DFT results

formula; symmetry; system; theory; remark; result
reaction Ir(cyclo[CCH2CH2CHCHCH2CH2CH])* → Ir* + cyclo[CCH2CH2CHCHCH2CH2CH]* on Ir(111) precovered with 3.9 C per nm²; -; 1.03 nm² cell; harmonic transition-state theory on r2SCAN+rVV10//rev-vdW-DF2; "the same calculation in rev-vdW-DF2 missed its lab check on clean surfaces' barriers; the layer rearranges into a higher form than its reference, and a lower one may exist; the search may have missed a lower arrangement of the layer; a lower path may have been missed; DFT didn't follow the whole path"; "log10 k_f(200 °C) in s⁻¹ -11.3; log10 k_f(300 °C) in s⁻¹ -7.1; log10 k_f(400 °C) in s⁻¹ -4.1; log10 of the reverse rate constant in s⁻¹ at 300 °C, per site at unit coverages 6.9"
zinc-blende gallium arsenide; F-43m; carbon interstitial defect (C(i)), charge +1, spin 1/2, about C2v symmetry, nucleus: As with 4 Ga at 2.43 to 2.46 Å, 5.55 Å from the atom with the most spin, mean of 4 alike; DD-PBE0 on HSE06 geometries; the isotropic part lacks core polarization; "⁷⁵As isotropic hyperfine coupling constant a_iso 19.5 MHz; axial hyperfine interaction parameter b for ⁷⁵As (where A∥ = a + 2b) 4.61 MHz"